First-principles data

Formula & Space group & Theory & Density of states within about 0.2 eV of the Fermi level [states/eV per atom] \\
\hline
CuLa2N2 & I4/mmm & DFT-HSE06 & 0.270 \\